First-principles data

With DFT (PBE), we obtain for In3B2P3Sb2 [R3m] (at 4 GPa) a lattice constant a of 3.567 Å, a lattice constant c of 57.70 Å, a density of 5.505 g/cm³, a mean distance to the nearest neighbour of 2.324 Å and a mean distance from the In site to its first shell of neighbours of 2.783 Å.
Calculations on ZrNbN<sub>2</sub> [#227] with r2SCAN meta-GGA yield a volume of 11.4 Å³/atom.
With CHGNet 0.3.0+D3(BJ) (machine-learned potential), we obtain for InAl5N6 [P3m1] (at 20 GPa) a volume of 10.2 Å³/atom.
Calculations on Sc<sub>2</sub>Fe<sub>2</sub>N<sub>3</sub>Cl<sub>3</sub> [#187] with HSEsol (remark: not the ground state) yield a largest spin moment on one atom of 3.811 μB.
With rev-vdW-DF2+U, we obtain for CeAl<sub>4</sub> [#139] a density of states within about 0.2 eV of the Fermi level of 1.571 states/eV per atom, a spin polarisation near the Fermi level of 52.21 % and a largest spin moment on one atom of 0.596 μB.
Calculations on TaSi<sub>5</sub>C<sub>6</sub> [#157] with r2SCAN meta-GGA (remark: doubtful) yield a density of states within about 0.4 eV of the Fermi level of 0.249 states/eV per atom.
Calculations on Hg4TeSeS2 [Cm] with DFT (PBE) (remark: doubtful: it includes the strain energy of another functional's geometry) yield a formation energy of -0.17 eV/atom.
Calculations on YScIn2N4 [Pmm2] (-0.8% uniaxial strain along [100]) with mBJ yield a mean electron effective mass of 0.29 m_e.
With PET-OMAD-S (machine-learned potential), we obtain for GaVCGe [#160] a lowest optical phonon at the zone centre (negative if imaginary) of 42.62 cm⁻¹.
With PBE+D4, we obtain for InBNSb [R3m] (+0.75% uniaxial strain along [11-20]) a computed band gap of 0.00 eV.
With DFT (PBEsol), we obtain for ordered Sn<sub>0.5</sub>Ge<sub>0.5</sub>O<sub>2</sub> [#14] (biaxial ε<sub>∥</sub> = +1%, (001) plane) a volume of 10.9 Å³/atom.
With r2SCAN meta-GGA, we obtain for CuNi<sub>3</sub>Zn<sub>4</sub> [#139] (biaxial ε<sub>∥</sub> = -0.8%, (001) plane) a lattice constant a of 5.266 Å, a lattice constant c of 6.796 Å, a density of 8.832 g/cm³, a mean distance to the nearest neighbour of 2.520 Å, a shortest distance from Cu to its first shell of neighbours of 2.520 Å and a longest distance from Cu to its first shell of neighbours of 2.633 Å.
Calculations on BeAl [#187] (under 2 GPa) with revPBE yield a density of states within about 0.2 eV of the Fermi level of 0.367 states/eV per atom and a mean Fermi velocity of 12.13 10⁵ m/s.
Calculations on Co<sub>2</sub>Ag<sub>3</sub>Cu [#10] (under 4.5 GPa) with EAM (force field) yield a volume of 14.0 Å³/atom.
Calculations on FeCo<sub>2</sub>Ni [#123] with EAM (force field) yield a shear modulus (Hill average) of 57.16 GPa, a Young's modulus (Hill average) of 153.3 GPa, an elastic constant C11 of 192.1 GPa, an elastic constant C12 of 144.9 GPa, an elastic constant C13 of 146.8 GPa and an elastic constant C33 of 190.2 GPa.
Calculations on paraelectric LiNbO3 [R-3c] (+1.5% biaxial strain in the (11-20) plane) with PBE0@PBE yield a computed band gap of 5.02 eV. In the lab, unstrained LiNbO3 (trigonal, R3c) shows a band gap of 4.2 eV (single crystal).